{"compound": "BaTa2V2O11", "space_group": "R-3m", "method": "r2SCAN", "electron effective mass [m_e]": 1.20}
{"compound": "Al3ZnSc3Si2", "space_group": "P-62m, #189", "method": "r2SCAN", "electrons per atom (filled shells, Sc 3d)": 2.0, "band centre from the Fermi level (filled shells, Sc 3d) [eV]": -2.13, "electrons per atom (filled shells, Zn 3d)": 9.9, "band centre from the Fermi level (filled shells, Zn 3d) [eV]": -8.33, "electrons per atom (filled shells, Al 3p)": 2.5, "band centre from the Fermi level (filled shells, Al 3p) [eV]": -3.94}